Relaxed structures from a DFT study of these cases:
- the reaction Sn* + F* + NH3(g) → Sn(NH2)* + HF(g) at a top Sn atom (originally bonded to 6 F) on SnF4(001)
- the reaction Sn(NH2)* + 3 F* → Sn vacancy + SnF3(NH2)(g) at a top Sn atom (originally bonded to 6 F) on SnF4(001)
- the reaction Sn* + 4 F* → Sn vacancy + SnF4(g) at a top Sn atom (originally bonded to 6 F) on SnF4(001)
- the reaction Sn* + 4 F* + NH3(g) → Sn vacancy + SnF3(NH2)(g) + HF(g) at a top Sn atom (originally bonded to 6 F) on SnF4(001)
- the etch reaction SnF4(s) + NH3(g) → SnF3(NH2)(g) + HF(g) of bulk SnF4 (I4/mmm)
- a top Sn atom (originally bonded to 6 F) carrying 1 NH2 (the surface has 1 F fewer) on SnF4(001)

They can include metastable forms and reference structures, such as a clean host or a free molecule. Learned potentials proposed many of the starting structures, and made any amorphous part.

A slab (119 F, 2 H, 1 N and 30 Sn atoms), relaxed in r2SCAN+rVV10 with the first 40 atoms held:
152
Lattice="12.8433 0 0 0.0001 12.8432 0 0 0 30" pbc="T T F"
F 6.421 -0.001 6
F 2.568 1.284 6
F 11.558 2.568 6
F 7.705 3.852 6
F 3.853 5.136 6
F 0 6.421 6
F 8.99 7.705 6
F 5.137 8.99 6
F 1.284 10.274 6
F 10.274 11.558 6
Sn 6.421 -0.001 7.871
F 4.495 0.642 7.851
F 10.916 0.641 7.852
Sn 2.568 1.284 7.872
F 0.641 1.926 7.852
F 7.064 1.926 7.851
Sn 11.558 2.568 7.872
F 3.21 3.21 7.852
F 9.632 3.211 7.852
Sn 7.705 3.852 7.872
F 5.779 4.495 7.852
F 12.201 4.494 7.852
Sn 3.852 5.137 7.872
F 1.926 5.779 7.852
F 8.348 5.779 7.852
Sn -0.001 6.421 7.871
F 4.495 7.063 7.851
F 10.916 7.063 7.852
Sn 8.99 7.705 7.872
F 0.642 8.347 7.852
F 7.063 8.348 7.852
Sn 5.137 8.989 7.872
F 3.21 9.632 7.852
F 9.633 9.632 7.852
Sn 1.284 10.274 7.872
F 5.779 10.916 7.852
F 12.201 10.916 7.852
Sn 10.274 11.558 7.872
F 1.927 12.2 7.852
F 8.348 12.2 7.852
F 0.007 0.008 9.808
F 6.422 -0.001 9.761
F 2.567 1.284 9.761
F 8.984 1.275 9.808
F 5.136 2.57 9.835
F 11.559 2.567 9.762
F 1.286 3.844 9.809
F 7.705 3.851 9.761
F 3.85 5.137 9.761
F 10.276 5.142 9.808
F 0.003 6.42 9.761
F 6.417 6.413 9.813
F 2.574 7.715 9.815
F 8.986 7.706 9.761
F 5.139 8.99 9.761
F 11.557 8.983 9.809
F 1.284 10.275 9.761
F 7.703 10.283 9.81
F 3.853 11.556 9.841
F 10.273 11.559 9.762
F 4.495 0.642 11.707
F 10.916 0.641 11.692
Sn 8.99 1.286 11.697
F 0.655 1.922 11.727
F 7.061 1.922 11.713
Sn 5.136 2.565 11.726
F 3.21 3.206 11.716
F 9.619 3.216 11.68
Sn 1.286 3.855 11.698
F 5.781 4.492 11.718
F 12.203 4.498 11.695
Sn 10.274 5.136 11.698
F 1.931 5.781 11.691
F 8.348 5.78 11.701
Sn 6.421 6.419 11.703
F 4.495 7.063 11.707
F 10.917 7.063 11.702
Sn 2.569 7.708 11.704
F 0.642 8.346 11.701
F 7.059 8.346 11.692
Sn 11.559 8.99 11.699
F 3.208 9.636 11.722
F 9.63 9.627 11.694
Sn 7.704 10.272 11.699
F 5.779 10.919 11.72
F 12.213 10.91 11.68
Sn 3.854 11.562 11.732
F 1.929 12.204 11.718
F 8.335 12.204 11.726
Sn 0 12.841 11.697
F 8.99 1.303 13.585
F 5.141 2.576 13.619
F 11.504 2.595 13.597
F 1.295 3.876 13.587
F 10.272 5.141 13.588
F 0.009 6.421 13.642
F 6.422 6.424 13.594
F 2.567 7.702 13.595
F 8.98 7.7 13.643
F 5.135 8.988 13.647
F 11.562 8.983 13.589
F 7.698 10.25 13.587
F 10.326 11.526 13.598
F 3.85 11.556 13.626
F 12.84 12.823 13.585
F 6.306 0.037 13.697
F 2.681 1.243 13.697
F 7.724 3.852 13.654
F 3.855 5.136 13.651
F 1.265 10.27 13.653
F 0.652 1.938 15.345
F 8.344 12.211 15.346
F 10.927 0.633 15.501
Sn 11.58 2.553 15.486
Sn 7.727 3.857 15.543
F 12.184 4.492 15.535
Sn 3.86 5.134 15.54
Sn 12.841 6.407 15.531
F 10.922 7.075 15.548
Sn 8.992 7.71 15.532
Sn 5.131 8.982 15.536
F 9.616 9.636 15.535
Sn 1.258 10.261 15.542
Sn 10.249 11.566 15.487
Sn 6.414 0.005 15.592
Sn 2.573 1.274 15.592
F 7.038 1.953 15.596
F 3.256 3.204 15.593
F 9.645 3.195 15.594
F 5.797 4.514 15.556
F 1.927 5.761 15.572
F 8.374 5.778 15.566
F 4.476 7.066 15.559
F 0.65 8.33 15.564
F 7.05 8.32 15.575
F 3.209 9.66 15.553
F 5.793 10.893 15.599
F 12.173 10.89 15.595
F 1.889 12.187 15.6
N 4.472 0.578 16.287
H 4.206 12.61 16.856
H 4.701 1.271 17.008
F 2.149 1.44 17.437
F 11.652 2.517 17.356
F 7.694 3.87 17.417
F 3.885 5.127 17.414
F 12.831 6.398 17.403
F 9.001 7.715 17.404
F 5.098 8.991 17.41
F 1.303 10.251 17.416
F 10.177 11.606 17.357
F 6.849 12.723 17.437

A slab (119 F, 2 H, 1 N and 30 Sn atoms), relaxed in r2SCAN+rVV10 with the first 40 atoms held:
152
Lattice="12.8433 0 0 0.0001 12.8432 0 0 0 30" pbc="T T F"
F 6.421 -0.001 6
F 2.568 1.284 6
F 11.558 2.568 6
F 7.705 3.852 6
F 3.853 5.136 6
F 0 6.421 6
F 8.99 7.705 6
F 5.137 8.99 6
F 1.284 10.274 6
F 10.274 11.558 6
Sn 6.421 -0.001 7.871
F 4.495 0.642 7.851
F 10.916 0.641 7.852
Sn 2.568 1.284 7.872
F 0.641 1.926 7.852
F 7.064 1.926 7.851
Sn 11.558 2.568 7.872
F 3.21 3.21 7.852
F 9.632 3.211 7.852
Sn 7.705 3.852 7.872
F 5.779 4.495 7.852
F 12.201 4.494 7.852
Sn 3.852 5.137 7.872
F 1.926 5.779 7.852
F 8.348 5.779 7.852
Sn -0.001 6.421 7.871
F 4.495 7.063 7.851
F 10.916 7.063 7.852
Sn 8.99 7.705 7.872
F 0.642 8.347 7.852
F 7.063 8.348 7.852
Sn 5.137 8.989 7.872
F 3.21 9.632 7.852
F 9.633 9.632 7.852
Sn 1.284 10.274 7.872
F 5.779 10.916 7.852
F 12.201 10.916 7.852
Sn 10.274 11.558 7.872
F 1.927 12.2 7.852
F 8.348 12.2 7.852
F 6.421 0.001 9.761
F 2.569 1.283 9.761
F 8.982 1.282 9.81
F 5.145 2.561 9.808
F 11.557 2.564 9.761
F 1.278 3.854 9.808
F 7.704 3.851 9.762
F 3.853 5.138 9.762
F 10.28 5.135 9.809
F 0.001 6.424 9.761
F 6.412 6.427 9.808
F 2.578 7.708 9.81
F 8.989 7.706 9.761
F 5.136 8.989 9.761
F 11.551 8.994 9.814
F 1.284 10.272 9.761
F 7.709 10.274 9.835
F 3.85 11.558 9.842
F 10.274 11.56 9.761
F 0.01 12.837 9.815
F 4.499 0.639 11.718
F 10.919 0.636 11.693
Sn 8.992 1.282 11.699
F 0.64 1.926 11.701
F 7.06 1.912 11.726
Sn 5.135 2.568 11.697
F 3.204 3.198 11.68
F 9.635 3.208 11.695
Sn 1.284 3.852 11.698
F 5.778 4.495 11.692
F 12.201 4.495 11.702
Sn 10.274 5.136 11.699
F 1.921 5.781 11.694
F 8.354 5.791 11.68
Sn 6.424 6.422 11.697
F 4.499 7.077 11.727
F 10.917 7.064 11.701
Sn 2.566 7.707 11.699
F 0.64 8.352 11.691
F 7.059 8.35 11.713
Sn 11.557 8.99 11.703
F 3.215 9.632 11.721
F 9.63 9.63 11.718
Sn 7.704 10.274 11.727
F 5.78 10.916 11.707
F 12.2 10.917 11.707
Sn 3.857 11.557 11.733
F 1.931 12.202 11.724
F 8.344 12.201 11.716
Sn 0.003 12.842 11.705
F 12.84 0.002 13.596
F 9.011 1.273 13.587
F 5.118 2.572 13.585
F 11.557 2.561 13.642
F 1.277 3.849 13.589
F 7.731 3.905 13.598
F 3.82 5.086 13.598
F 10.278 5.139 13.589
F 6.441 6.421 13.585
F 12.836 6.43 13.644
F 2.543 7.712 13.587
F 11.563 8.989 13.594
F 1.281 10.278 13.645
F 7.714 10.269 13.619
F 3.853 11.561 13.627
F 10.272 11.556 13.65
F 2.565 1.302 13.652
F 8.989 7.69 13.656
F 5.177 9.105 13.698
F 6.381 12.73 13.699
F 7.082 1.914 15.349
F 4.513 7.065 15.347
Sn 2.555 1.311 15.54
Sn 11.543 2.57 15.531
F 9.631 3.234 15.538
Sn 7.689 3.833 15.487
F 5.766 4.476 15.502
F 12.218 4.487 15.55
Sn 3.859 5.163 15.487
F 1.931 5.803 15.535
Sn 0.003 6.42 15.533
Sn 8.993 7.686 15.545
Sn 1.275 10.28 15.534
Sn 10.271 11.552 15.539
F 10.886 0.644 15.57
F 4.486 0.7 15.601
F 0.62 1.907 15.562
F 3.173 3.243 15.595
F 8.322 5.77 15.59
F 10.911 7.03 15.567
F 0.602 8.365 15.575
F 7.094 8.392 15.598
Sn 5.141 8.998 15.593
F 3.179 9.598 15.594
F 9.665 9.61 15.561
F 12.208 10.949 15.559
F 8.335 12.139 15.597
F 1.973 12.196 15.554
Sn 6.412 12.839 15.595
N 5.665 10.955 16.284
H 4.813 11.235 16.778
H 6.299 10.746 17.062
F 6.584 0.412 17.44
F 2.538 1.265 17.415
F 11.542 2.577 17.403
F 7.653 3.761 17.357
F 3.897 5.235 17.357
F 0.012 6.41 17.405
F 9.004 7.713 17.419
F 5.023 8.563 17.438
F 1.288 10.316 17.408
F 10.274 11.533 17.413

A slab (119 F, 2 H, 1 N and 30 Sn atoms), relaxed in r2SCAN+rVV10 with the first 40 atoms held:
152
Lattice="12.8433 0 0 0.0001 12.8432 0 0 0 30" pbc="T T F"
F 6.421 -0.001 6
F 2.568 1.284 6
F 11.558 2.568 6
F 7.705 3.852 6
F 3.853 5.136 6
F 0 6.421 6
F 8.99 7.705 6
F 5.137 8.99 6
F 1.284 10.274 6
F 10.274 11.558 6
Sn 6.421 -0.001 7.871
F 4.495 0.642 7.851
F 10.916 0.641 7.852
Sn 2.568 1.284 7.872
F 0.641 1.926 7.852
F 7.064 1.926 7.851
Sn 11.558 2.568 7.872
F 3.21 3.21 7.852
F 9.632 3.211 7.852
Sn 7.705 3.852 7.872
F 5.779 4.495 7.852
F 12.201 4.494 7.852
Sn 3.852 5.137 7.872
F 1.926 5.779 7.852
F 8.348 5.779 7.852
Sn -0.001 6.421 7.871
F 4.495 7.063 7.851
F 10.916 7.063 7.852
Sn 8.99 7.705 7.872
F 0.642 8.347 7.852
F 7.063 8.348 7.852
Sn 5.137 8.989 7.872
F 3.21 9.632 7.852
F 9.633 9.632 7.852
Sn 1.284 10.274 7.872
F 5.779 10.916 7.852
F 12.201 10.916 7.852
Sn 10.274 11.558 7.872
F 1.927 12.2 7.852
F 8.348 12.2 7.852
F 0.006 0.007 9.808
F 6.422 -0.001 9.761
F 2.567 1.284 9.761
F 8.984 1.275 9.808
F 5.136 2.571 9.833
F 11.559 2.567 9.762
F 1.286 3.845 9.81
F 7.705 3.851 9.761
F 3.85 5.137 9.761
F 10.276 5.142 9.809
F 0.003 6.42 9.761
F 6.417 6.414 9.813
F 2.574 7.716 9.816
F 8.987 7.706 9.761
F 5.139 8.99 9.761
F 11.558 8.984 9.808
F 1.285 10.275 9.761
F 7.702 10.283 9.81
F 3.853 11.555 9.843
F 10.273 11.558 9.762
F 4.495 0.643 11.707
F 10.915 0.64 11.692
Sn 8.989 1.286 11.697
F 0.655 1.922 11.724
F 7.061 1.922 11.712
Sn 5.137 2.566 11.724
F 3.21 3.206 11.715
F 9.62 3.216 11.681
Sn 1.286 3.855 11.699
F 5.781 4.493 11.717
F 12.203 4.497 11.695
Sn 10.275 5.136 11.699
F 1.931 5.781 11.694
F 8.347 5.779 11.701
Sn 6.421 6.42 11.703
F 4.494 7.063 11.707
F 10.916 7.063 11.702
Sn 2.569 7.709 11.706
F 0.642 8.345 11.702
F 7.059 8.346 11.692
Sn 11.559 8.989 11.699
F 3.21 9.637 11.726
F 9.63 9.626 11.694
Sn 7.704 10.272 11.699
F 5.779 10.92 11.722
F 12.213 10.91 11.682
Sn 3.854 11.563 11.734
F 1.929 12.204 11.719
F 8.334 12.204 11.725
Sn 0 12.841 11.697
F 8.989 1.302 13.585
F 5.142 2.576 13.616
F 11.507 2.591 13.599
F 1.294 3.872 13.587
F 3.853 5.133 13.65
F 10.272 5.14 13.589
F 0.008 6.418 13.642
F 6.421 6.425 13.593
F 2.567 7.704 13.596
F 8.98 7.698 13.645
F 5.134 8.986 13.645
F 11.562 8.982 13.589
F 7.7 10.249 13.587
F 10.322 11.525 13.601
F 3.851 11.562 13.629
F 12.838 12.824 13.585
F 6.309 0.036 13.698
F 2.676 1.244 13.698
F 7.72 3.85 13.656
F 1.267 10.269 13.65
F 0.655 1.952 15.357
F 8.348 12.226 15.356
F 10.943 0.624 15.505
Sn 11.576 2.55 15.489
Sn 7.723 3.853 15.545
F 12.168 4.494 15.538
Sn 3.859 5.131 15.539
Sn 12.841 6.403 15.531
F 10.928 7.087 15.548
Sn 8.991 7.705 15.534
Sn 5.132 8.977 15.534
F 9.597 9.638 15.539
Sn 1.256 10.259 15.539
Sn 10.247 11.562 15.49
Sn 6.411 0.003 15.594
Sn 2.572 1.273 15.594
F 7.002 1.96 15.594
F 3.288 3.189 15.594
F 9.636 3.173 15.588
F 5.805 4.542 15.559
F 1.92 5.737 15.57
F 8.39 5.767 15.566
F 4.45 7.072 15.558
F 0.672 8.32 15.561
F 7.043 8.293 15.579
F 3.222 9.698 15.554
F 5.838 10.873 15.597
F 12.164 10.865 15.595
F 1.841 12.197 15.601
N 4.436 0.472 16.27
H 4.143 12.423 16.679
H 4.621 1.036 17.105
F 2.17 1.457 17.441
F 11.643 2.516 17.359
F 7.698 3.862 17.419
F 3.877 5.134 17.413
F 12.835 6.404 17.403
F 9.003 7.713 17.406
F 5.088 8.99 17.408
F 1.307 10.24 17.413
F 10.182 11.598 17.36
F 6.843 12.746 17.441

A slab (119 F, 2 H, 1 N and 30 Sn atoms), relaxed in r2SCAN+rVV10 with the first 40 atoms held:
152
Lattice="12.8433 0 0 0.0001 12.8432 0 0 0 30" pbc="T T F"
F 6.421 -0.001 6
F 2.568 1.284 6
F 11.558 2.568 6
F 7.705 3.852 6
F 3.853 5.136 6
F 0 6.421 6
F 8.99 7.705 6
F 5.137 8.99 6
F 1.284 10.274 6
F 10.274 11.558 6
Sn 6.421 -0.001 7.871
F 4.495 0.642 7.851
F 10.916 0.641 7.852
Sn 2.568 1.284 7.872
F 0.641 1.926 7.852
F 7.064 1.926 7.851
Sn 11.558 2.568 7.872
F 3.21 3.21 7.852
F 9.632 3.211 7.852
Sn 7.705 3.852 7.872
F 5.779 4.495 7.852
F 12.201 4.494 7.852
Sn 3.852 5.137 7.872
F 1.926 5.779 7.852
F 8.348 5.779 7.852
Sn -0.001 6.421 7.871
F 4.495 7.063 7.851
F 10.916 7.063 7.852
Sn 8.99 7.705 7.872
F 0.642 8.347 7.852
F 7.063 8.348 7.852
Sn 5.137 8.989 7.872
F 3.21 9.632 7.852
F 9.633 9.632 7.852
Sn 1.284 10.274 7.872
F 5.779 10.916 7.852
F 12.201 10.916 7.852
Sn 10.274 11.558 7.872
F 1.927 12.2 7.852
F 8.348 12.2 7.852
F 0 -0.001 9.811
F 6.421 0 9.761
F 2.57 1.283 9.762
F 8.982 1.28 9.821
F 5.139 2.559 9.822
F 11.556 2.569 9.761
F 7.704 3.85 9.761
F 1.283 3.853 9.812
F 3.853 5.135 9.761
F 10.274 5.138 9.81
F 0 6.421 9.761
F 6.421 6.422 9.811
F 2.569 7.703 9.812
F 8.989 7.707 9.761
F 5.138 8.992 9.761
F 11.559 8.989 9.811
F 1.287 10.273 9.761
F 7.703 10.282 9.823
F 3.86 11.563 9.824
F 10.273 11.559 9.762
Sn -0.001 -0.001 11.701
F 4.5 0.639 11.732
F 10.917 0.641 11.698
Sn 8.989 1.284 11.711
F 0.634 1.928 11.697
F 7.06 1.916 11.725
Sn 5.136 2.568 11.712
F 3.209 3.211 11.702
F 9.629 3.213 11.699
Sn 1.282 3.852 11.702
F 5.78 4.496 11.697
F 12.2 4.498 11.7
Sn 10.273 5.137 11.7
F 1.925 5.778 11.702
F 8.349 5.784 11.698
Sn 6.421 6.421 11.701
F 4.494 7.06 11.702
F 10.918 7.063 11.701
Sn 2.568 7.704 11.702
F 0.642 8.345 11.702
F 7.06 8.347 11.701
Sn 11.559 8.99 11.701
F 3.212 9.628 11.699
F 9.633 9.63 11.701
Sn 7.706 10.274 11.713
F 5.782 10.924 11.725
F 12.211 10.912 11.696
Sn 3.852 11.557 11.713
F 1.925 12.2 11.701
F 8.34 12.203 11.728
F 2.526 1.295 13.629
F 9.01 1.298 13.599
F 5.131 2.598 13.6
F 11.564 2.577 13.635
F 1.28 3.861 13.592
F 7.709 3.877 13.634
F 3.853 5.145 13.645
F 10.276 5.139 13.591
F 0.001 6.422 13.649
F 6.423 6.422 13.592
F 2.567 7.703 13.593
F 8.994 7.695 13.641
F 5.132 8.974 13.642
F 11.561 8.982 13.592
F 7.715 10.249 13.602
F 1.282 10.263 13.647
F 3.829 11.536 13.602
F 10.317 11.544 13.616
F 12.841 12.84 13.591
F 6.416 12.837 13.756
F 4.459 0.643 15.488
F 10.941 0.639 15.545
Sn 2.561 1.281 15.52
Sn 11.556 2.571 15.525
F 3.205 3.211 15.549
F 9.631 3.216 15.545
Sn 7.707 3.867 15.524
Sn 3.849 5.129 15.534
Sn 0.001 6.42 15.537
Sn 8.996 7.712 15.529
Sn 5.136 8.975 15.531
F 9.649 9.629 15.548
Sn 1.29 10.27 15.536
Sn 10.288 11.559 15.507
F 8.389 12.192 15.512
Sn 6.414 0.003 15.648
F 0.637 1.94 15.563
F 7.053 1.965 15.574
F 5.788 4.522 15.567
F 12.197 4.497 15.563
F 1.926 5.777 15.564
F 8.359 5.785 15.576
F 4.485 7.057 15.571
F 10.918 7.062 15.563
F 0.643 8.345 15.566
F 7.063 8.332 15.556
F 3.211 9.616 15.57
F 5.768 10.886 15.596
F 12.206 10.903 15.568
F 1.906 12.2 15.554
F 2.557 1.286 17.394
F 11.528 2.566 17.399
F 7.719 3.838 17.403
F 3.852 5.12 17.407
F 12.841 6.419 17.41
F 8.989 7.731 17.403
F 5.157 8.977 17.41
F 1.296 10.272 17.409
F 10.264 11.568 17.387
N 6.316 0.048 17.625
H 6.992 0.704 18.007
H 6.509 11.976 18.022

A molecule (3 F, 2 H, 1 N and 1 Sn atoms), relaxed in r2SCAN+rVV10:
7
pbc="F F F"
Sn -0.141 0.263 0.581
F -1.982 0.29 1.028
F 0.666 -0.791 1.945
F 0.547 2.009 0.85
N 0.095 -0.281 -1.324
H 1.074 -0.274 -1.592
H -0.26 -1.217 -1.489
